- ordered In0.6Al0.4P0.4As0.6 (R3m): GGA-PBEsol ΔEf -0.28 eV atom⁻¹
- TaAu (Pmmn): GGA-PBEsol ΔEf -0.13 eV atom⁻¹